Computed values

r2SCAN gives Ca3O6As (Cmc2_1) an energy above the ground-state hull of 72 meV/atom, a cohesive energy of the solid of 5.14 eV atom⁻¹ and a ρ of 3.42 g cm⁻³.
r2SCAN predicts that EuCsP4O12 (P2_1/c) has a hole effective mass along [010] of 18 m_0, a hole effective mass along a direction 8° from [10−1] of 27 m_0 and a hole effective mass along a direction 6° from [101] of 49 m_0.